{"compound": "V_Ge near the SiO2/Si0.25Ge0.75(001) interface (Si0.25Ge0.75 strain-relaxed)", "system": "9.0 Å from interface 2 on the Si0.25Ge0.75 side, at a site with 3 Ge and 1 Si nearest neighbours", "method": "HISS", "remark": "one site in one model; not converged with the cell's size; the same calculation in HSE06 missed its lab check", "transition level above valence band of Si0.25Ge0.75 (-2/-3) [eV]": 1.05}